formula, space group, functional, result
Mg3Se2Te, Imm2, HSE, theoretical VBM–CBM gap 2.92 eV
GaZn2Y3, #123, r²SCAN, "near-Fermi-level density of states (DOS, window half-width ≈ 0.2 eV) 0.751 states/eV per atom"
VK3S2Se2, #35, SevenNet-0 (machine-learned potential), lowest zone-center optical phonon frequency (negative if imaginary) 21.31 cm^-1
AlHgSbTe, #160, TPSSh, theoretical min. direct gap 0.831 eV